DFT results

ωB97M-V//ωB97X-D3(BJ) run on gas-phase dissociation Si(nBu)Cl3⁺ → Si(nBu)Cl2⁺ + Cl (remark: not checked against measurements) finished: ΔE of dissociation at 0 K = 1.59 eV
LDA run on rutile-phase TiO2 with 2 substitutional Ce on the Ti sublattice per 8-formula-unit supercell, disorder modeled by one unstressed quasirandom cell, P1 space group, ideal rutile frame with b ≥ a (remark: not checked against measurements; the rutile cell is partly reconstructed) finished: unit-cell dimension a = 4.577 Å, b = 4.718 Å, c = 3.080 Å, Vf.u. = 33.25 Å3, maximum absolute deviation of the lattice angles α, β, γ from 90° = 1.2 deg
r2SCAN run on β-trisilicon tetranitride, Hf(Si), electrically neutral finished: Hf–N distance to the 3 nearest N neighbors = 1.98 Å, stretching force constant between hafnium and each of its 3 nearest nitrogen atoms = 20.0 eV/Å², interatomic distance r(Hf–N) to the 4th closest N atom = 1.99 Å, k_stretch(Hf–N) for the 4th nearest N = 18.2 eV/Å²
PBEsol run on wurtzite AlN containing 4.17 at.% boron relative to total cations, (0001) film, 0% biaxial strain, one Al46B2N48 SQS (remark: not checked against measurements) finished: a-axis length = 3.091 Å, lattice parameter c = 4.949 Å
r2SCAN run on a-InGaZnO (In:Ga:Zn = 3:1:1), In atom (bonded to 6 O; 2.58 Å from the defect) at interstitial H (charge +1; as a hydroxyl; nearest metals Zn at 2.4 Å, In at 2.6 Å, Ga at 2.7 Å, In at 3.1 Å and In at 3.1 Å) (remark: not checked against measurements; a learned potential made the glass; without the cell's charged background, about 0.2 eV higher per unit of positive charge; with the core hole its sign may differ) finished: initial-state indium 1s core-electron binding energy minus its mean value in the film without defects = -0.31 eV, initial-state chemical shift of the In 1s XPS binding energy from the same atom's defect-free value = 0.01 eV
HISS run on oxygen interstitial defect in a-In-Ga-O, In/Ga = 3/1, at a site where it rests at charge 0 as a peroxide ion, with O bonded to In at 2.11 Å, In at 2.13 Å, and O bonded to In at 2.12 Å, Ga at 2.14 Å, Fermi level at the conduction band minimum, against ½O2 (remark: a learned potential made the glass; not checked against measurements, and a related check on crystals missed; one site in one model) finished: E^f (q = -2) = -1.10 eV
r2SCAN ΔSCF run on a-InGaZnO (In:Ga:Zn = 1:2:1), O atom (neighbours Ga at 1.88 Å (which has 4 O), Ga at 1.92 Å (5 O), Ga at 1.93 Å (4 O), Zn at 2.30 Å (5 O); 2.41 Å from the defect) at interstitial H (charge -1; as H on metal; nearest metals Ga at 1.7 Å, Zn at 1.7 Å, Ga at 2.5 Å, Zn at 2.7 Å and Ga at 3.0 Å) (remark: not checked against measurements; a learned potential made the glass; usually not the lowest form at this charge; includes a lasting rearrangement of the glass; without the cell's charged background, about 0.2 eV higher per unit of positive charge) finished: O 1s binding energy relative to the average for oxygen in the defect-free film = 0.26 eV
HSE06 run on elemental silicon-I, (Pt(Si) + N(Si)) complex, charge 0, spin 1/2, about C1 symmetry, nucleus: N with 3 Si at 1.88 Å and 1 Pt at 2.48 Å, part of the defect, 2.48 Å from the atom with the most spin (remark: this charge is never the stable one) finished: smallest-magnitude principal value of the ¹⁴N hyperfine tensor = -0.87 MHz, intermediate-magnitude principal value of the ¹⁴N hyperfine tensor = 1.49 MHz, A(¹⁴N) principal value (largest in magnitude) = -1.75 MHz, core contribution to A_iso(¹⁴N) = -0.32 MHz
ωB97X-D3(BJ) run on gaseous HfF3⁻, singlet, anion of: hafnium trifluoride finished: harmonic normal-mode frequency no. 1 of 6 counted from the lowest = 85 cm-1, harmonic normal-mode frequency no. 2 of 6 counted from the lowest = 100 cm-1, harmonic normal-mode frequency no. 3 of 6 counted from the lowest = 101 cm-1, harmonic normal-mode frequency no. 4 of 6 counted from the lowest = 566 cm-1, harmonic normal-mode frequency no. 5 of 6 counted from the lowest = 567 cm-1, harmonic normal-mode frequency no. 6 of 6 counted from the lowest = 578 cm-1
r2SCAN run on amorphous ternary oxide containing indium and zinc in a mole ratio of 1 to 3, O atom (bonded to 1 In and 3 Zn; 3.01 Å from the defect) at an O vacancy (charge 0; the missing O was bonded to 1 In and 3 Zn; nearest metals Zn at 1.7 Å, In at 1.9 Å, Zn at 1.9 Å, Zn at 2.2 Å and Zn at 3.0 Å) (remark: such values missed their lab check; a learned potential made the glass; it may ionize in a larger cell; the sign means little, as η is near 1) finished: ¹⁷O QCC (C_Q) = 2.19 MHz, asymmetry parameter η of the electric field gradient tensor = 0.98
scalar-relativistic Hartree-Fock run on isolated neutral Cl–Ni atom pair, lowest-lying state found, measured from the free-atom dissociation limit (remark: not checked against measurements) finished: interaction energy ΔE_int at 0.5 Å = 913.7 eV, interaction energy ΔE_int at 0.6 Å = 515.2 eV, interaction energy ΔE_int at 0.7 Å = 281.6 eV, interaction energy ΔE_int at 0.8 Å = 160.3 eV, interaction energy ΔE_int at 0.9 Å = 96.70 eV, interaction energy ΔE_int at 1 Å = 61.56 eV
ωB97M-V//ωB97X-D3(BJ) run on gaseous Bi(NH2), name: amidobismuth finished: Bi 6p character of the added electron's orbital in the geometry-optimised anion = 98 %, RMS radius of the excess-electron orbital in the relaxed anion = 2.1 Å
DD-r2SCAN run on wurtzite AlN [P63mc], O on N's site next to Zn on Al's site, in its lowest form at each charge (remark: not checked against measurements) finished: trap level Et − Ev (+/0) = 0.67 eV, shift per unit pressure of the (+1/0) defect level measured from the valence band edge, ET − EV = -2 meV/GPa, pressure coefficient of EC − ε(+1/0) = 46 meV/GPa
r2SCAN run on ZrN [Fm-3m], Ag on N's site finished: q_Bader(Ag) = -1.37 e, atomic magnetic moment of silver = 0.0 μB, Ω_rel = 16.8 Å3, shortest silver-zirconium distance = 2.53 Å, shortest silver-nitrogen distance = 3.28 Å
transition-state theory on optB88-vdW//r2SCAN+rVV10 run on amorphous SiO2 with 4.1 OH per 100 Å² of surface, bis(ethylcyclopentadienyl)ruthenium adsorbed on a full inhibitor layer of tris(dimethylamino)(methyl)silane (bound by SiMe(NMe2)3 + H* → SiC5H15N2* + C2H7N; 1.4 per nm²), less one molecule per cell,, lateral cell area 1.45 nm², under 10 Pa of gas (remark: not checked against measurements; one patch of a glass that a learned potential made; the slab has a lower form; with estimated vibrations) finished: log₁₀ of the equilibrium fractional surface coverage of the undissociated molecule at 250 °C, reactions excluded = -1.2
ωB97X-D3(BJ) run on gaseous AlCl(AsH3), name: (arsine)chloroaluminium finished: d(Al–Cl) = 2.175 Å, d(Al–As) = 3.195 Å, ∠As–Al–Cl = 76 deg